DFT results

[PET-OMAD-S (machine-learned potential)] NiAs-type AlAs, selenium atom occupying an aluminum lattice site (Se(Al)), 1/18 substitution: substitution energy E_sub = 1.40 eV
[SCAN+rVV10] Ti2Ni-type Hf2Pt, zirconium atom occupying a hafnium lattice site (Zr(Hf)) (14-fold site), 1/16 substitution (remark: doubtful: it includes the strain energy of another functional's geometry): substitution energy E_sub = 0.03 eV
[r²SCAN+SOC] NiAs-type NbS, nitrogen atom occupying a sulfur lattice site (N(S)), 1/18 substitution: substitution energy E_sub = 0.89 eV
[MS0] S4Se3Sn4Te (Cm), gallium atom occupying a tin lattice site (Ga(Sn)) (site 3 of 3), 1/8 substitution (remark: doubtful: it includes the strain energy of another functional's geometry): substitution energy E_sub = 0.53 eV
[r2SCAN meta-GGA] Zr6NiCl15 (Im-3m), S substituting for Cl (site 1 of 2), 1 in 30: substitution energy E_sub = 0.78 eV
[r2SCAN meta-GGA] Mg3Pd2PtY3 (P31m), tin atom occupying a magnesium lattice site (Sn(Mg)), 1/9 substitution: substitution energy E_sub = -0.81 eV
[r²SCAN-L] AlLaPt (Pnma), iridium atom occupying a platinum lattice site (Ir(Pt)), 1/8 substitution (remark: doubtful: it includes the strain energy of another functional's geometry): substitution energy E_sub = 0.40 eV
[r2SCAN meta-GGA] Ba2Sr2Sb2O (I4/mmm), Si substituting for Sb, 1 in 10 (remark: doubtful): substitution energy E_sub = 2.99 eV
[r2SCAN meta-GGA] InLa3O6 (Cmc2_1), arsenic atom occupying an oxygen lattice site (As(O)) (site 4 of 4), 1/24 substitution: substitution energy E_sub = 5.68 eV
[MACE-MPA-0 (machine-learned potential)] As3GaIn2 (Pm), tin atom occupying an arsenic lattice site (Sn(As)) (site 3 of 6), 1/12 substitution: substitution energy E_sub = 0.95 eV
[GAM] Al3As2In2Sb3 (Cm), tin atom occupying an arsenic lattice site (Sn(As)) (next to 1 Al and 3 In), 1/6 substitution (remark: doubtful: it includes the strain energy of another functional's geometry): substitution energy E_sub = 1.45 eV
[r2SCAN meta-GGA] GeMg3Pt12 (P4/mmm), copper atom occupying a magnesium lattice site (Cu(Mg)) (site 1 of 2), 1/6 substitution: substitution energy E_sub = 2.03 eV
[TM] Ca2Pd3AuAl4 (P-4m2), Zr substituting for Ca, 1 in 8 (remark: doubtful: it includes the strain energy of another functional's geometry): substitution energy E_sub = 0.33 eV
[GAM] spinel Cr2HgO4, indium atom occupying a mercury lattice site (In(Hg)), 1/4 substitution (remark: doubtful: it includes the strain energy of another functional's geometry): substitution energy E_sub = -1.91 eV
[optB88-vdW] 1T-NbS2, antimony atom occupying a sulfur lattice site (Sb(S)), 1/18 substitution (remark: doubtful: it includes the strain energy of another functional's geometry): substitution energy E_sub = 2.28 eV
[vdW-DF-C09] Al4Au3IrLa2 (C222), gallium atom occupying a gold lattice site (Ga(Au)) (4-fold site), 1/9 substitution (remark: doubtful: it includes the strain energy of another functional's geometry): substitution energy E_sub = 0.35 eV
[r2SCAN meta-GGA] AlGe4Hf2 (P-4m2), manganese atom occupying a hafnium lattice site (Mn(Hf)), 1/8 substitution: substitution energy E_sub = 2.34 eV
[r²SCAN+D3(BJ)] Hf3Te2 (I4/mmm), Zn substituting for Hf (10-fold site), 1 in 15: substitution energy E_sub = 1.18 eV
[r2SCAN meta-GGA] LaMg4Y (F-43m), indium atom occupying a magnesium lattice site (In(Mg)), 1/32 substitution: substitution energy E_sub = -0.99 eV
[r2SCAN meta-GGA] VTa2NbC4 (R-3m), Cr substituting for Nb, 1 in 4 (remark: doubtful: the cells may be in different spin or electronic states, so their differences needn't come from the stated change): substitution energy E_sub = 1.41 eV
[r2SCAN meta-GGA] WN (P63mc), In substituting for W (site 2 of 2), 1 in 16: substitution energy E_sub = 3.14 eV
[PET-OMat-S+D3(BJ) (machine-learned potential)] SSe2Zn3 (Cc), arsenic atom occupying a sulfur lattice site (As(S)), 1/6 substitution: substitution energy E_sub = 2.26 eV
[DFT (PBEsol)] AlC2Zr3 MAX phase, titanium atom occupying an aluminum lattice site (Ti(Al)), 1/6 substitution: substitution energy E_sub = 1.48 eV
[HSE06 hybrid DFT] Bi2BrEuO4 (P4/mmm), calcium atom occupying a europium lattice site (Ca(Eu)), 1/4 substitution (remark: doubtful: it includes the strain energy of another functional's geometry): substitution energy E_sub = 2.91 eV
[vdW-DF] La7Pt2Te2 (Imm2), Zr substituting for La (3-fold site), 1 in 21 (remark: doubtful: it includes the strain energy of another functional's geometry): substitution energy E_sub = 1.79 eV
[DFT (PBEsol)] Sn2TiO4 (P42/mbc), Te substituting for Ti, 1 in 4: substitution energy E_sub = 7.15 eV
[DFT (PBEsol)] Na2Al2SSe3 (C2), Br substituting for S, 1 in 6 (remark: doubtful): substitution energy E_sub = 1.79 eV
[optB88-vdW] thortveitite-type In2Ge2O7 (C2/m), Pt substituting for Ge, 1 in 6 (remark: doubtful: it includes the strain energy of another functional's geometry): substitution energy E_sub = 5.73 eV
[r2SCAN meta-GGA] beta-W-type InNb3, aluminum atom occupying an indium lattice site (Al(In)), 1/8 substitution: substitution energy E_sub = -0.73 eV
[DFT-LDA] Cd4F6O (P4_2/nmc), hydrogen atom occupying a fluorine lattice site (H(F)) (site 1 of 2), 1/24 substitution (remark: doubtful: it includes the strain energy of another functional's geometry): substitution energy E_sub = 3.83 eV
[PET-OMat-S (machine-learned potential)] AlCuRh2 (P4/mmm), mercury atom occupying an aluminum lattice site (Hg(Al)), 1/8 substitution: substitution energy E_sub = 3.34 eV
[r2SCAN meta-GGA] Au2Bi2Sn (P-1), cadmium atom occupying a gold lattice site (Cd(Au)) (7-fold site), 1/12 substitution (remark: doubtful: it includes the strain energy of another functional's geometry): substitution energy E_sub = 0.74 eV